Calculated properties

Within r²SCAN, LaTaO4 in I41/a, tetragonal is found to have a computed smallest direct gap of 5.282 eV. monoclinic Y2O3 in C2/m (+4.5% biaxial strain in the (010) plane, other dimensions held) was studied in evGW0@PBEsol, where its computed smallest direct gap equals 5.583 eV. As measured, unstrained Y2O3 (Ia-3) has a band gap of 5.6 eV (approximate).